DFT results

| Crystal | System | Functional | Remark | E_act (adsorbed reactants → TS) [eV] | TS energy relative to isolated reactants [eV] | ΔE‡_rev (adsorbed products → TS) [eV] | Overall Ea (max. rise from any state to a later state, incl. desorption) [eV] |
|---|---|---|---|---|---|---|---|
| (101)-oriented alpha-cristobalite SiO2 with a silanol number of 4.9 OH/nm2 (all single silanols) | reaction O-H* + Ti(OMe)4 → O-Ti(OMe)3* + MeOH (first ligand exchange), A_cell = 1.63 nm² | rev-vdW-DF2//r2SCAN+rVV10 | r2SCAN+rVV10 missed its lab check on barriers | 0.01 | -0.91 | 0.48 | 0.77 |